Computed values

WMo in Cmmm, +2% biaxial strain in the (001) plane, other dimensions held by PBEsol -> energy relative to the unstrained cell 25.18 meV/atom, mean in-plane stress, positive in tension 12.53 GPa
rhombohedral HgMgS2 in R3m, (0001) plane strained biaxially by +3%, remaining dimensions unchanged by PET-MAD-S 1.6 (machine-learned potential) -> energy relative to the unstrained cell 16.96 meV/atom, mean in-plane stress, positive in tension 3.504 GPa
rhombohedral HfNi2Sn2Zr in R3m, (11-20) plane strained biaxially by +4.5%, remaining dimensions unchanged by PBE -> energy relative to the unstrained cell 62.62 meV/atom, mean in-plane stress, positive in tension 10.50 GPa
polar orthorhombic zirconium oxide, uniaxial [001] strain of -1.6% by rigid-ion Morse (force field) -> energy relative to the unstrained cell 3.964 meV/atom, uniaxial stress, positive in tension -6.907 GPa
tetragonal MgCl2 (magnesium dichloride) in P42/mnm, (001) plane strained biaxially by +1% by MACE-MPA-0 (machine-learned potential) -> energy relative to the unstrained cell 0.705 meV/atom, mean in-plane stress, positive in tension 0.487 GPa
trigonal Mg2O3Zn in P-3m1, (0001) plane strained biaxially by -1.2% by PET-OMAD-S+D3(BJ) (machine-learned potential) -> energy relative to the unstrained cell 3.377 meV/atom, mean in-plane stress, positive in tension -4.897 GPa
monoclinic NiRuSi2 in P21, uniaxial [001] strain of -3% by MACE-MPA-0 (machine-learned potential) -> energy relative to the unstrained cell 7.194 meV/atom, uniaxial stress, positive in tension -6.447 GPa
δ-AuSn in P63/mmc, uniaxial [1-100] strain of +2% by PET-OMAD-S (machine-learned potential) -> energy relative to the unstrained cell 1.554 meV/atom, uniaxial stress, positive in tension 1.152 GPa
cubic BaSrTi2O6 (BST50) in Fm-3m, (110) plane strained biaxially by +0.5% by rigid-ion Morse (force field) -> energy relative to the unstrained cell 0.670 meV/atom, mean in-plane stress, positive in tension 1.713 GPa
trigonal Li2SnF6 (lithium hexafluorostannate) in P-31m, uniaxial [11-20] strain of +0.5% by PBE -> energy relative to the unstrained cell 0.057 meV/atom, uniaxial stress, positive in tension 0.360 GPa
tetragonal La3N3O4Ti2 in I-4m2, (001) plane strained biaxially by -4.5%, remaining dimensions unchanged by CHGNet 0.3.0 (machine-learned potential) -> energy relative to the unstrained cell 69.70 meV/atom, mean in-plane stress, positive in tension -21.81 GPa
trigonal Hf2S6Ti in P-3m1, (0001) plane strained biaxially by +0.8% by PBE+D3(BJ) -> energy relative to the unstrained cell 1.214 meV/atom, mean in-plane stress, positive in tension 1.329 GPa
tetragonal Al2Mo in P4/mmm, (001) plane strained biaxially by +0.75% by PET-OMat-S (machine-learned potential) -> energy relative to the unstrained cell 1.335 meV/atom, mean in-plane stress, positive in tension 1.461 GPa
monoclinic CdO4Zn3 in Cm, uniaxial [100] strain of +1% by PET-OMAD-S+D3(BJ) (machine-learned potential) -> energy relative to the unstrained cell 0.333 meV/atom, uniaxial stress, positive in tension 0.851 GPa
hexagonal TaGe2 (tantalum digermanide) in P6222, (10-10) plane strained biaxially by -3% by PET-MAD-S 1.6 (machine-learned potential) -> energy relative to the unstrained cell 34.66 meV/atom, mean in-plane stress, positive in tension -12.41 GPa
trigonal MoSTe3W in P3m1, uniaxial [1-100] strain of -2% by rVV10 -> energy relative to the unstrained cell 4.093 meV/atom, uniaxial stress, positive in tension -2.732 GPa
Ta2NiSe5, sheet, +1.5% biaxial strain in its plane by MACE-MPA-0 (machine-learned potential) -> energy relative to the unstrained cell 3.726 meV/atom, mean in-plane stress, positive in tension 1.136 N/m
rhombohedral As2In7P5 in R3m, (0001) plane strained biaxially by +1.5%, remaining dimensions unchanged by PBE+D3(BJ) -> energy relative to the unstrained cell 5.328 meV/atom, mean in-plane stress, positive in tension 2.062 GPa
ZB indium(III) arsenide, uniaxial [001] strain of +2% by PBE+D3 -> energy relative to the unstrained cell 1.160 meV/atom, uniaxial stress, positive in tension 0.910 GPa
rhombohedral Co3GeRuSi3 in R3, +1.6% uniaxial deformation along [11-20], cell otherwise fixed by PET-OMat-S (machine-learned potential) -> energy relative to the unstrained cell 2.880 meV/atom, uniaxial stress, positive in tension 4.742 GPa
HfS3 in P21/m, +3% biaxial strain in the (001) plane by SevenNet-l3i5+D3(BJ) (machine-learned potential) -> energy relative to the unstrained cell 10.65 meV/atom, mean in-plane stress, positive in tension 2.755 GPa
GeBiSbS4, sheet, +2% biaxial strain in its plane by PBEsol -> energy relative to the unstrained cell 5.761 meV/atom, mean in-plane stress, positive in tension 2.583 N/m
trigonal S5Se3SnTaW2 in P3m1, (0001) plane strained biaxially by +2.4% by rev-vdW-DF2 (remark: doubtful: it includes the strain energy of another functional's geometry) -> energy relative to the unstrained cell 6.207 meV/atom
rhombohedral Sb2Te3 (antimony tritelluride) in R-3m, (0001) plane strained biaxially by -1.5% by PBE+D3(BJ) -> energy relative to the unstrained cell 3.270 meV/atom, mean in-plane stress, positive in tension -1.047 GPa
tetragonal AlInN4Y2 in P-4m2, uniaxial [100] strain of +1% by PBE -> energy relative to the unstrained cell 0.440 meV/atom, uniaxial stress, positive in tension 0.958 GPa
monoclinic HfO6Ti2 in C2, [010], [100] shear strain component = +3% by PBEsol -> energy relative to the unstrained cell 1.017 meV/atom, shear stress 0.518 GPa
monoclinic Ge5Si9 in C2, (001) plane strained biaxially by +0.8% by GFN1-xTB (tight binding) -> energy relative to the unstrained cell 1.264 meV/atom, mean in-plane stress, positive in tension 1.097 GPa
InGaAsSb in Pmm2, +1.2% biaxial strain in the (100) plane by PBE+D3 -> energy relative to the unstrained cell 2.706 meV/atom, mean in-plane stress, positive in tension 1.256 GPa
orthorhombic GeO4Si in Cmmm, uniaxial [001] strain of +2.4% by rigid-ion Morse (force field) -> energy relative to the unstrained cell 6.148 meV/atom, uniaxial stress, positive in tension 9.055 GPa
orthorhombic MoO12W3 in Pmm2, (001) plane strained biaxially by -1.6% by MACE-MPA-0 (machine-learned potential) -> energy relative to the unstrained cell 9.639 meV/atom, mean in-plane stress, positive in tension -6.595 GPa
fluorite-type PtSn2, (001) plane strained biaxially by -2.4%, remaining dimensions unchanged by PBE (remark: doubtful) -> energy relative to the unstrained cell 17.14 meV/atom
perovskite KMgF3 in Pm-3m, +2% biaxial strain in the (001) plane by PET-OMAD-S (machine-learned potential) -> energy relative to the unstrained cell 4.591 meV/atom, mean in-plane stress, positive in tension 2.773 GPa